According to RPBE//r2SCAN+rVV10, initially bare Si0.5Ge0.5(100), with buckled dimers (p(2×2)), after adsorbing 3.3 HCl per nm² (in-plane supercell area: 1.23 nm2) (remark: one random arrangement of the alloy; r2SCAN+rVV10 missed its lab check on level shifts) has a shift of the vacuum level from the unmodified surface (against the potential deep in the slab) of 0.43 eV.
At the ωB97M-V//ωB97X-D3(BJ) level, the gas-phase dissociation Mo(CO)(PH3)⁻ (rearranged) → Mo(PH3)⁻ + CO (remark: not checked against measurements) shows a dissociation energy at 0 K of 3.03 eV.
According to HSE06 on r2SCAN geometries, an O atom (bonded to 3 In and 1 Zn; 3.13 Å from the defect) at an O vacancy holding two H (charge 0; as two H on metals; the missing O was bonded to 3 In and 1 Zn; nearest metals In at 1.9 Å, In at 2.5 Å, In at 2.5 Å, Zn at 2.6 Å and In at 3.6 Å) in a-In–Ga–Zn–O with cation ratio In:Ga:Zn = 5:1:3 (remark: such values missed their lab check; a learned potential made the glass) has a quadrupole coupling C_Q of ¹⁷O of -1.95 MHz.
At the optB88-vdW//r2SCAN+rVV10 level, the reaction Ru(dmbd)(CO)3 → Ru(dmbd)(CO)2* + CO* (Ru(dmbd)(CO)3 = tricarbonyl(2,3-dimethylbutadiene)ruthenium) at a full inhibitor layer of pyridine (bound by pyridine → pyridine*; 2.5 per nm²), less one molecule per cell, on clean (0001) facet of Ru (1.57 nm² periodic slab model) (remark: not checked against measurements) shows a reaction energy (from the separated reactants to the adsorbed products) of -3.64 eV.
According to HSE06, In$_{\mathrm{Hf}}$ in m-hafnium(IV) oxide (charge +1, spin 1, about C1 symmetry, nucleus: O with 2 Hf at 2.07 to 2.10 Å, 1 O at 2.32 Å and 1 In at 2.50 Å, 2.98 Å from the atom with the most spin) (remark: a lower, rearranged state exists) has a net p spin on the atom (in its PAW sphere) of 0.512 electrons.
At the r2SCAN+rVV10 level, the etch step *WF2 + *F → WF3(g) (the W is an adatom, and takes F from the terrace) on W(110) with 3.5×10¹⁴ F/cm² on its terrace (in-plane supercell area: 1.13 nm2) (remark: not checked against measurements; a higher saddle may lie on the way; a lower path may exist) shows an activation barrier of 1.11 eV and a reverse barrier (from the adsorbed products) of 0.10 eV.
At the r2SCAN+rVV10 level, a C atom (bonded to 3 H and Al; one of 2 alike) of intact adsorbed AlMe2Cl on bare amorphous InGaZnO4 (coverage 0.86 per nm²) (remark: one small patch, and a learned potential made the glass; at best metastable, as a reacted form is lower) shows a bond length C-H of 1.09 Å, a bond length C-Al of 1.94 Å and a height above the adsorbate-free surface's top heavy atom of 2.5 Å.
According to r2SCAN-D4//ωB97X-D3(BJ), the gas-phase dissociative electron attachment e⁻ + Ge(NMe2)4 → Ge(NMe2)3⁻ + NMe2 (remark: not checked against measurements) has a thermochemical threshold energy at 0 K of 0.98 eV.